DFT results

formula	symmetry	functional	G-modulus [GPa]	Young's modulus [GPa]
Ti4NiAg	P4/mmm, tetragonal	PBEsol	57	151
FeCo4Al	P3m1, trigonal	r2SCAN	106	268
TaMoC	C2/m, monoclinic	LDA	157	398
cryolite-type Na3NiF6	-	r2SCAN+rVV10	28	71